| crystal | space group | case | method | remark | result |
|---|---|---|---|---|---|
| Ir | Fm-3m | solute Cu on the (111) surface, unreconstructed, with the B step (close-packed, with a triangular microfacet), on the vicinal (332) surface with terraces 12.5 Å wide, one Cu per 8.1 Å of step | r²SCAN+rVV10 on rescaled PBEsol geometries | this method missed its lab check | energetic preference for the best step site over the best terrace site (positive for accumulation at steps) 0.49 eV; change in step formation energy per unit length when Cu moves from a terrace site to a step site -60 meV/Å; log10 of the step-to-terrace site occupancy ratio (most stable site of each, dilute Boltzmann estimate at 25 °C) 8.3; log10 of the step-to-terrace site occupancy ratio (most stable site of each, dilute Boltzmann estimate at 200 °C) 5.2; log10 of the step-to-terrace site occupancy ratio (most stable site of each, dilute Boltzmann estimate at 400 °C) 3.7 |
| cubic Cu | Fm-3m | Zn solute atom at the (111) surface, non-reconstructed (557) vicinal, terraces 12.4 Å across bounded by close-packed type-A steps (square-faceted risers), Zn line density 1 per 7.6 Å of step | PBEsol | the same calculation in r2SCAN+rVV10 missed its lab check | energetic preference for the best step site over the best terrace site (positive for accumulation at steps) 0.06 eV; change in step formation energy per unit length when Zn moves from a terrace site to a step site -8 meV/Å; log10 of the step-to-terrace site occupancy ratio (most stable site of each, dilute Boltzmann estimate at 25 °C) 1.1; log10 of the step-to-terrace site occupancy ratio (most stable site of each, dilute Boltzmann estimate at 200 °C) 0.7; log10 of the step-to-terrace site occupancy ratio (most stable site of each, dilute Boltzmann estimate at 400 °C) 0.5 |
| cubic Al | Fm-3m | Si solute atom at the (111) surface, unreconstructed stepped (332) surface with 13.1 Å wide terraces separated by close-packed, {111}-microfaceted B steps, one Si every 8.5 Å along the step direction | r²SCAN+rVV10 on rescaled PBEsol geometries | this method missed its lab check; sensitive to the k-mesh | energetic preference for the best step site over the best terrace site (positive for accumulation at steps) 0.34 eV; change in step formation energy per unit length when Si moves from a terrace site to a step site -41 meV/Å; log10 of the step-to-terrace site occupancy ratio (most stable site of each, dilute Boltzmann estimate at 25 °C) 5.8; log10 of the step-to-terrace site occupancy ratio (most stable site of each, dilute Boltzmann estimate at 200 °C) 3.7; log10 of the step-to-terrace site occupancy ratio (most stable site of each, dilute Boltzmann estimate at 400 °C) 2.6 |
| Ru | P63/mmc | adsorbed atomic Si on the (0001) surface, unreconstructed, with the B step (close-packed, with a triangular microfacet), on the vicinal (01-19) surface with terraces 10.5 Å wide on average, between A and B steps in turn, one Si per 8.1 Å of step | r²SCAN+rVV10 on rescaled PBEsol geometries | this method missed its lab check | energetic preference for the best step site over the best terrace site (positive for accumulation at steps) 0.74 eV; change in step formation energy per unit length when Si moves from a terrace site to a step site -92 meV/Å; log10 of the step-to-terrace site occupancy ratio (most stable site of each, dilute Boltzmann estimate at 25 °C) 12.6; log10 of the step-to-terrace site occupancy ratio (most stable site of each, dilute Boltzmann estimate at 200 °C) 7.9; log10 of the step-to-terrace site occupancy ratio (most stable site of each, dilute Boltzmann estimate at 400 °C) 5.6 |